First-principles data

With r²SCAN+rVV10, we obtain for strontium fluorosilicate(11-20) in R-3m an IP of 9.51 eV.

Calculations on SnSbO2Cl in I4mm with ensemble Monte Carlo (on r²SCAN's valleys corrected by HSE06) yield a percentage fall in electron velocity from its maximum on doubling the field of 27 %, a peak drift velocity v_p of electrons of 1.55 10⁷ cm/s, an E-field to attain 90% of max. electron velocity of 220 kV/cm, a μ_e along the field (Monte Carlo) of 120 cm²/Vs, a field strength at which the electron drift velocity v_d peaks of 310 kV/cm and a mean electron energy ⟨E⟩ (F = 100 kV/cm) of 0.055 eV.

Calculations on VMnCo4Si2 in R-3m with r²SCAN, with a core hole yield an average Co 2p3/2 core-electron binding energy (CEBE) in the core-hole approach of 778.77 eV and a range of Co 2p3/2 core-level binding energies across sites of 0.15 eV.

Calculations on HoTiSi(001) in P4/nmm with DFT (r2SCAN) yield a vacuum work function of 2.81 eV.

With DFT (r2SCAN), we obtain for La3IrSn in Pnma an avg. imaginary dielectric constant from band-to-band transitions (800–2500 nm) of 22.5, an average 700–1350 nm optical absorption per particle volume for a small spherical nanoparticle in water of 6.3 μm² per μm³ and an average 400–700 nm optical absorption per particle volume for a small spherical nanoparticle in water of 15.8 μm² per μm³.

Calculations on BeRh2O4 in Pnma with DFT (r2SCAN) yield a density ρ of 6.83 g/cc, a ΔE vs. competing phases of -19 meV per atom and an energy of cohesion of 5.21 eV atom⁻¹.

Calculations on BaMgO2 in P3121 with r²SCAN's bands fitted to HSE06's (with spin-orbit coupling) yield an E_g of the adopted band structure in HSE06 with spin-orbit interaction of 4.70 eV.

With DFT (r2SCAN), we obtain for PaRhAl5 in P4/mmm an intermediate-to-maximum principal plasma frequency ratio of 1, a solar-weighted absorptance of a planar surface of 43 %, a luminous transmittance in daylight (200 nm film) of 0.00 %, a quasi-static Q_LSPR (−ε_1/ε_2) at 555 nm of 0.03, a R at 555 nm of 54 % and a polarization contrast in reflectance at 555 nm of 9 points.

With r²SCAN+U, we obtain for Fe6Ti4O15 in P-1 a cell volume per atom of 10.5 Å³/atom.

Calculations on Ti2ZnN in Cmcm with DFT (r2SCAN) yield an intermediate-to-maximum principal plasma frequency ratio of 0.72, a solar-weighted absorptance of a planar surface of 45 %, a luminous transmittance in daylight (10 nm film) of 23 %, a quasi-static Q_LSPR (−ε_1/ε_2) at 633 nm of 0.00, a R at 633 nm of 52 % and a polarization contrast in reflectance at 633 nm of 1 points.

With Boltzmann equation in r²SCAN+rVV10, with Cd's mass set to 200.6, we obtain for AgCd2AlSe4 in I-42m (temperature: 300, mass of: Cd, mass: 200.6) a κ_l,avg (300 K, BTE, r2SCAN, mass of one element modified) of 1.55 W/m·K, a maximum directional κ_L at room temperature from the r2SCAN phonon Boltzmann transport equation with one element's mass modified of 1.59 W/m·K, a lattice thermal conductivity along the least conductive direction at room temperature (BTE, r2SCAN, one element's atomic mass modified) of 1.53 W/m·K, a ratio of κ_ph along the most conductive direction to that along the least conductive at room temperature with one element assigned a different mass (Boltzmann transport, r²SCAN meta-GGA) of 1.04, an orientationally averaged lattice thermal conductivity κ_l at room temperature with monoisotopic elements and mass substitution on one species (Peierls–Boltzmann equation, r2SCAN) of 1.56 W/m·K and an average frequency-normalised phonon broadening at room temperature from Boltzmann transport in r2SCAN with a modified mass for one element of 3.70 %.

With DFT (r2SCAN), we obtain for Cd2Sn2Sb3P in C2 a calculated band gap of 0.00 eV.